First-principles data

crystal  symmetry  system  functional  remark  result  experiment
TaNi2TeSe  Pnma  -  r2SCAN+rVV10  -  volume 18.5 Å³/atom  -
V₃MoO₆  R3  -  HSE06  -  bulk modulus in HSE06 225 GPa; shear modulus in HSE06 74 GPa; Young's modulus in HSE06 201 GPa  -
Sb3AsTe6  Pmc21  (001) surface  band alignment in G0W0 (on r2SCAN's bands)  from the mean of two unlike faces  ionisation energy by G0W0 5.16 eV; electron affinity by G0W0 at the most stable face 4.52 eV  -
Magnéli phase V5O9  P-1  -  r2SCAN+U  -  capacity on filling it with Li 66 mAh/g  -
CsZnAlF₆  Pnma  -  r2SCAN  -  shear modulus 35 GPa; Young's modulus 86 GPa  -
(221)-oriented L12 HfIr₃ surface  -  -  r2SCAN  -  surface energy 2.93 J/m2  -
(0001)-oriented As₃Se₄ surface  R-3m  -  r2SCAN+rVV10  -  work function 4.53 eV  -
La₃CoO₇  Cmcm  -  r2SCAN  -  energy of formation -2.80 eV/atom  -
TiZn₄  I4/m  non-spin-polarized  r2SCAN  -  energy of formation -0.03 eV/atom  -
ordered W₀.₁₂₅Mo₀.₈₇₅  P4/mmm  -  r2SCAN  -  shear modulus 132 GPa; Young's modulus 343 GPa  -
Ni₂Te₄I  R-3m  -  r2SCAN+rVV10  -  exfoliation energy 34.1 meV/Å²  -
Ti₂GaSb₃  P-4m2  -  r2SCAN  -  energy of formation -0.42 eV/atom  -
(112)-oriented W₂NiB₂ surface  Immm  -  the study of a molecule's splitting in DFT (r2SCAN, on a path from the gas that only a learned potential relaxed)  on (112)  barrier to splitting gaseous H2S in r2SCAN 0.00 eV  -
(112)-oriented Be₈Sn₇SiAs₁₆ surface  I-4  -  r2SCAN  may be polar  surface energy 0.96 J/m2  -
La₁₂Bi₃AsO₂₈  C2/m  -  r2SCANh  -  net moment 0.00 μB/atom  -
SrNi2Ge  P63/mmc  (11-24) surface, no spin  PBEsol  -  surface energy 1.21 J/m2  -
Ag₂HfTe₃  C2/m  -  r2SCAN+rVV10  -  volume 27.6 Å³/atom  -
(100)-oriented AuCdSb surface  F-43m  -  r2SCAN  -  work function 4.46 eV  -
vysotskite (PdS)  -  substitutional gallium on the palladium site  a hydrogen-like model (on r2SCAN's band mass)  a hydrogen-like estimate  defect's donor level, below the conduction-band bottom 0.02 eV; defect's deepest level, from the nearer band edge 0.02 eV  -
Fe₄Ni  I4/m  -  r2SCAN  -  bulk modulus 185 GPa  Fe0.8Ni0.2 (alloy, ε (hcp), P63/mmc): bulk modulus 171.8 GPa (high-pressure phase, extrapolated to zero pressure, diamond-anvil XRD)
Ti3GaN  Cmcm  (130) surface  r2SCAN  on (130), with the saddle 0.59 eV below the gas  barrier to splitting gaseous H2O in r2SCAN 0.00 eV  -
Zr₃Ru  I-42m  -  r2SCAN  -  energy of formation -0.30 eV/atom  -
(211)-oriented Cs₂ZnSnTe₄ surface  I-42m  -  r2SCAN  -  surface energy 0.23 J/m2  -
Mg₃AuAl₃Ge₂  P-62m  -  r2SCAN  -  bulk modulus 83 GPa  -
monoclinic InNbO₄  -  -  derived from a search for surface states (r2SCAN)  -  share of the crystal's semilocal gap that the face keeps 98 %  -
Cu₃Te₂  P4mm  -  r2SCAN  +1.01 eV on another face  adsorption energy of H less that of CO by r2SCAN 1.46 eV  -
Tl₂ZrTe₃  P2₁/m  -  r2SCAN  -  energy of formation -0.74 eV/atom  -
Ru₁₅B₂₄P  P3m1  single phosphorus impurity atom  r2SCAN  with the P on B  heat of solution of the dopant 0.55 eV; heat of solution of the dopant at saturation 1.42 eV; change of volume by one atom of the dopant 7.5 Å³; binding energy of the dopant with a vacancy 0.42 eV  -
Hg₃In₂Te₆  C2  -  HSE06  -  theoretical least direct gap 1.00 eV; theoretical band gap with spin-orbit coupling 0.71 eV  Hg3In2Te6 (defect zincblende, F-43m): band gap 0.73 eV (single crystal, direct)
Zr₇W(P₂O₇)₈  P-1  -  PBE0  -  energy of formation -2.71 eV/atom  -
Cr₅Ga  P-3m1  -  r2SCAN  -  largest atomic moment 2.61 μB; magnetisation 0.44 T; size of the spin polarisation at Fermi level 100 %  -
MgAg₃In₃  Ia-3d  -  r2SCAN  -  net moment 0.00 μB/atom  -